First-principles data

iridium (Ir), Ag_Ir, dopant: Ag, 6.25%; r2SCAN; near-Fermi-level density of states (DOS, window half-width ≈ 0.4 eV) 0.911 states/eV per atom